First-principles data

BaGa2 in P6/mmm (on the lattice of CaGa2) was studied in PBEsol, where its average v_F equals 2.902 10⁵ m/s.
monoclinic AlGaIn2O6 in Cm was studied in SevenNet-0 (machine-learned potential), where its ΔH_f equals -1.9 eV atom⁻¹.
Within r2SCAN+rVV10, trigonal In6P5N in P31m is found to have a theoretical minimum direct band gap of 0.321 eV.
rhombohedral Ge5SiN8 in R-3m was studied in GLLB-SC, where its theoretical E_gap equals 3.9 eV.
orthorhombic Fe4Os4Y3C6 in Fmmm was studied in PBE, where its largest atomic spin magnetic moment equals 0.000 Bohr magnetons.
Within PBEsol, GaAlAs2 in P3m1 (+1% biaxial strain in the (0001) plane) is found to have a strain perpendicular to the (0001) plane of -0.447 %.
MgCuO2 in P3m1 (P3m1 order with 38% unlike pairs) was studied in LDA (remark: doubtful), where its ΔH_f equals -1.8 eV atom⁻¹.
Within HSE06@PBE, GeSi5N8 in I-4 is found to have a theoretical minimum direct band gap of 5.381 eV.
rhombohedral bismuth scandate in R3c was studied in GW (G0W0 from PBEsol), where its theoretical E_gap equals 4.0 eV.
monoclinic FeC2N2O2 in C2/m was studied in rev-vdW-DF2, where its net spin moment equals 0.6 Bohr magnetons per atom.
Within PBE, Fe2Cu2InAl in P-6m2 (at 2.5 GPa) is found to have an atomic volume of 14 Å³/atom.
Within PET-OMat-S (machine-learned potential), hexagonal AlZr4N3 in P63/mmc is found to have a shear modulus (VRH average) of 108.5 GPa, a modulus of elasticity (Hill average) of 268.8 GPa, an elastic tensor component C11 of 314.6 GPa, an elastic tensor component C12 of 104.3 GPa, an elastic tensor component C13 of 101.8 GPa and an elastic tensor component C33 of 293.6 GPa.
Within PBEsol, orthorhombic Ge3SiO8 in Cmmm is found to have an atomic volume of 9 Å³/atom.
MgTe3 in P-421m was studied in r2SCAN (remark: doubtful: it includes the strain energy of another functional's geometry), where its ΔH_f equals -0.3 eV atom⁻¹.
Within LDA, rhombohedral PdNi in R-3m is found to have an average DOS within approximately ±0.2 eV of the Fermi level of 1.701 states/eV per atom, an average v_F of 2.541 10⁵ m/s, a spin polarisation of the electronic states near the Fermi level of -61.76 % and a largest atomic spin magnetic moment of 0.762 Bohr magnetons.
PtSeTe in P-3m1 (P-3m1 order with 25% unlike pairs) was studied in PBE+D3(BJ), where its average DOS within approximately ±0.4 eV of the Fermi level equals 0.333 states/eV per atom and its energy relative to the P-3m1 ordering with 50% unlike pairs equals 12.32 meV/atom.
monoclinic GeSiN2O in P21 was studied in r2SCAN, where its atomic volume equals 13 Å³/atom.
Within PBE, tetragonal BiScPb2O6 in P4/mmm (at 3 GPa) is found to have an atomic volume of 14 Å³/atom.
Within PET-MAD-S 1.6 (machine-learned potential), δ-tungsten mononitride in P-6m2 (under biaxial strain of -1.2% in the (0001) plane) is found to have an E_strain of 5.506 meV/atom and a mean in-plane normal stress in the tension-positive convention of -7.564 GPa.
Within PBE, orthorhombic NiCoGeSi in Pmn21 (ε = -2.25% along [100], all other strain components zero) is found to have a mean nearest-neighbour (NN) spacing of 2.295 Å, a d_min(Si–first shell) of 2.250 Å and a distance from silicon to the furthest atom in its first coordination sphere of 2.699 Å.
Within HSE06, tetragonal Ru2LaLiO6 in P4/mmm (at 20 GPa) (remark: doubtful) is found to have a net spin moment of 0.4 Bohr magnetons per atom.
BaSrVSnO6 in P3m1 was studied in PBE, where its atomic volume equals 16 Å³/atom.
SnSi7C8 in R3m was studied in SevenNet-l3i5 (machine-learned potential), where its ΔH_f equals -0.1 eV atom⁻¹.
Within PBEsol, tetragonal InTi in P4/mmm (uniaxial strain ∥ [100]: -0.75%) is found to have an average DOS within approximately ±0.2 eV of the Fermi level of 0.792 states/eV per atom, an average v_F of 3.699 10⁵ m/s, an E_strain of 0.712 meV/atom and a uniaxial stress (tension positive) of -1.205 GPa.
Within PET-OMAD-S (machine-learned potential), orthorhombic Sn2Ag3Li3 in Pmm2 (under biaxial strain of +1% in the (001) plane) is found to have an atomic volume of 18 Å³/atom.
NbTa3P4 in Pm (-2.4% uniaxial strain along [100]) was studied in PBEsol, where its average DOS within approximately ±0.2 eV of the Fermi level equals 0.315 states/eV per atom, its E_strain equals 5.724 meV/atom and its uniaxial stress (tension positive) equals -5.140 GPa.
When Si0.5Ge0.5 (alloy, amorphous) is measured, the optical gap is 1.45 eV (film, hydrogenated a-Si,Ge:H, about 50 at.% Ge, glow discharge, Tauc plot). Within GW (G0W0 from PBE), orthorhombic SiGe in Ama2 is found to have a theoretical E_gap of 0.9 eV.
Experimentally, As (rhombohedral, R-3m) has a Debye temperature of 290 K (calorimetric, from specific heat between θ/2 and θ). bcc arsenic was studied in LDA, where its elastic tensor component C44 equals 36.48 GPa, its VRH Poisson's ratio equals 0.348, its longitudinal sound velocity v_l (polycrystalline) equals 4.514 km/s, its aggregate shear-wave velocity V_S equals 2.178 km/s and its elastic Debye temperature θ_D equals 278.9 K.
Within rev-vdW-DF2, monoclinic PdPtS4 in P2/m is found to have a ΔH_f of -0.4 eV atom⁻¹.
Within r2SCAN, Zr3TiO8 in Amm2 (at 4 GPa) is found to have an atomic volume of 11 Å³/atom.
Within PBEsol, rhombohedral GaAl4As4Bi in R3m is found to have a softest optical mode frequency at q = 0 (negative if unstable) of 29.80 cm^-1.
Ga3AlP3As in Cm (+3% uniaxial strain along [010], other dimensions held) was studied in GFN1-xTB (tight binding), where its E_strain equals 7.241 meV/atom and its uniaxial stress (tension positive) equals 3.339 GPa.